First-principles data

- CaGe2O5 in P-1: M06 calculated bandgap 5.31 eV
- V5Mn4Cu in P4/mmm, tetragonal: r²SCAN+rVV10 average DOS within approximately ±0.2 eV of the Fermi level 0.520 states/eV per atom
- C8H7IO2Ru in P-1, triclinic: r²SCAN+rVV10 CBM effective mass 2.13 m0
- SrCu3Al2 in P6/mmm, hexagonal: r²SCAN+SOC average DOS within approximately ±0.2 eV of the Fermi level 0.511 states/eV per atom